Calculated properties

Crystal & Symmetry & Case & Method & Remark & Result \\
\hline
As2Hf3S3 & P-62m, #189 & - & GGA-PBE & - & density of states within about 0.4 eV of the Fermi level 0.179 states/eV per atom \\
Cr3Te4 & C2/m & (110) surface, 7.5 Å film & GGA-PBEsol & - & net magnetic moment 1.43 μB per atom \\
β-trisilicon tetranitride & P6_3/m, #176 & Ge at the Si position, 1 out of 12 & MS2 & doubtful: it includes the strain energy of another functional's geometry & substitution energy 2.40 eV \\
K6MgO4 & P6_3mc, #186 & neutral antisite K on the Mg sublattice, 44 atoms per supercell & r²SCAN & - & mean outward shift of the defect site's first shell of neighbours 0.386 Å; largest shift of a host atom 0.386 Å \\
ordered GaP0.5As0.5 & Cm, #8 & - & GGA-PBEsol & - & density 4.776 g/cm³; mean distance to the nearest neighbour 2.384 Å; lattice constant a 14.55 Å; lattice constant b 3.913 Å; lattice constant c 9.347 Å; β of the conventional cell 105.9 ° \\
(11-20) Au2MgPbSn2 surface & R3m, #160 & 6.9 Å thick film & GGA-PBEsol & doubtful & density of states within about 0.2 eV of the Fermi level 0.457 states/eV per atom \\
inverse perovskite Ca3OSn & - & neutral vacancy on the Ca sublattice, 35-atom supercell, elemental reference states & PET-MAD-S 1.6 (machine-learned potential) & - & formation energy 2.16 eV \\
Na4O8SSe & F222, #22 & neutral interstitial Na, 28 atoms per supercell & r²SCAN & - & net spin moment of the cell 1 μB; largest spin moment on one atom 0.289 μB \\